First-principles data

r²SCAN+U+rVV10 gives FeVO4 (P-1) a formation energy per atom of -2.05 eV atom⁻¹.
r²SCAN gives Sr2Ta5O9 (#123) a formation energy per atom of -2.81 eV atom⁻¹.
r²SCAN predicts that HfAlSi (#63) has a formation energy per atom of -0.49 eV atom⁻¹.
r²SCAN predicts that Sc2CoRu (P4/mmm) has a formation energy per atom of -0.44 eV atom⁻¹.